DFT results

The (11-20) surface of MgCd2STe2 (space group P3m1) (11.0 Å film) was studied in HSE06, where its computed VBM–CBM gap equals 2.3 eV.
A (100)-oriented film of InNa$_{4}$Br$_{5}$ (thickness ≈ 14 Å, indexed as {310} in the underlying cubic cell, Li substituted for the outermost Na) was studied in HSE06, where its computed VBM–CBM gap equals 3.0 eV.